Calculated properties

r2SCAN+rVV10 on rev-vdW-DF2 geometries predicts that an ordered monolayer of the thiol C2H6S (R-SH → RS* + ½ H2, R = ethyl) on bare Rh(111) surface (molecular coverage 4.6 nm⁻², 2 per periodic cell) (remark: this kind of calculation missed its lab check; such changes were mostly too negative) has a work function change upon coating of -1.70 eV.
BEEF-vdW on rev-vdW-DF2 geometries gives an ordered monolayer of the sulfonic acid C8H18O3S (R-SO3H → RSO3* + H*, R = octyl, H* on a surface anion) on adsorbate-free wurtzite-structure ZnO(10-10) (molecular coverage 2.98 nm⁻², 1 per periodic cell) (remark: this kind of calculation missed its lab check; such changes were mostly too negative) a work function change upon coating (vacuum level shift, no band bending) of 0.22 eV.
r2SCAN+rVV10 on rev-vdW-DF2 geometries predicts that an ordered monolayer of the silanetriol C18H40O3Si (O-H* + R-Si(OH)3 → O-Si(OH)2R* + H2O, R = octadecyl) on hydroxylated rutile SnO2(110), with 4.7 terminal OH and 4.7 bridging OH per nm² (molecular coverage 3.11 nm⁻², 2 per periodic cell) (remark: this kind of calculation missed its lab check; sensitive to the slab's thickness; such changes were mostly too negative; the silanes aren't cross-linked) has a work function change upon coating (vacuum level shift, no band bending) of 0.38 eV.
rev-vdW-DF2 gives an ordered monolayer of the phosphonic acid C18H39O3P (R-PO(OH)2 → RPO3H* + H*, R = octadecyl, H* on a surface anion) on adsorbate-free hexagonal-phase La2O3(0001) (molecular coverage 2.99 nm⁻², 2 per periodic cell) (remark: this kind of calculation missed its lab check; such changes were mostly too negative; protons moved, so the layer isn't quite the equation's product; includes a rearrangement of the surface) a work function change upon coating (vacuum level shift, no band bending) of -0.53 eV.
rev-vdW-DF2 gives an ordered monolayer of the alkene C12H7F17 (C-H* + R-CH=CH2 → C-CH2CH2R*, R = 1H,1H,2H,2H-perfluorodecyl) on diamond(111) surface whose top C atoms each carry one H (molecular coverage 3.65 nm⁻², 2 per periodic cell) (remark: this kind of calculation missed its lab check; such changes were mostly too negative) a work function change upon coating (vacuum level shift, no band bending) of 1.19 eV.
optB88-vdW on rev-vdW-DF2 geometries predicts that an ordered monolayer of the carboxylic acid C12H25NO2 (R-COOH → RCOO* + H*, R = 11-aminoundecyl, H* on a surface anion) on bare GaN(10-10) (3.04 molecules per nm², 1 per cell) (remark: this kind of calculation missed its lab check; such changes were mostly too negative) has a work function change upon coating (vacuum level shift, no band bending) of -1.46 eV.
r2SCAN+rVV10 on rev-vdW-DF2 geometries predicts that an ordered monolayer of the phosphonic acid C8H19O3P (R-PO(OH)2 → RPO3H* + ½ H2, R = octyl) on clean TiC(100) (molecular coverage 3.57 nm⁻², 1 per periodic cell) (remark: this kind of calculation missed its lab check; such changes were mostly too negative) has a work function change upon coating of -0.13 eV.
optB88-vdW on rev-vdW-DF2 geometries gives an ordered monolayer of the carboxylic acid C19H38O2 (R-COOH → RCOO* + H*, R = octadecyl, H* on a surface anion) on bare rutile TiO2(110) (molecular coverage 3.49 nm⁻², 2 per periodic cell) (remark: this kind of calculation missed its lab check; sensitive to the slab's thickness; such changes were mostly too negative) a work function change upon coating (vacuum level shift, no band bending) of -1.30 eV.
rev-vdW-DF2 predicts that an ordered monolayer of the sulfonic acid C8H18O3S (R-SO3H → RSO3* + H*, R = octyl, H* on a surface anion) on bare α-Al2O3(1-102) slab (molecular coverage 4.11 nm⁻², 1 per periodic cell) (remark: this kind of calculation missed its lab check; such changes were mostly too negative) has a work function change upon coating (vacuum level shift, no band bending) of -1.05 eV.
optB88-vdW on rev-vdW-DF2 geometries predicts that an ordered monolayer of the sulfonic acid C6H6O3S (R-SO3H → RSO3* + H*, R = phenyl, H* on a surface anion) on bare tetragonal SrTiO3(001), TiO2-ended (molecular coverage 3.3 nm⁻², 1 per periodic cell) (remark: this kind of calculation missed its lab check; such changes were mostly too negative) has a work function change upon coating (vacuum level shift, no band bending) of -1.07 eV.
rev-vdW-DF2 gives an ordered monolayer of the amine C4H11N (R-NH2 → RNH2*, R = butyl) on bare Pt(111) (4.28 molecules per nm², 2 per cell) (remark: this kind of calculation missed its lab check; such changes were mostly too negative) a work function change upon coating of -3.43 eV.
optB88-vdW on rev-vdW-DF2 geometries predicts that an ordered monolayer of the carboxylic acid C19H38O2 (R-COOH → RCOO* + ½ H2, R = octadecyl) on bare NiAl(110) (4.33 molecules per nm², 1 per cell) (remark: this kind of calculation missed its lab check; such changes were mostly too negative; noisy by about 0.05 eV) has a work function change upon coating of -1.74 eV.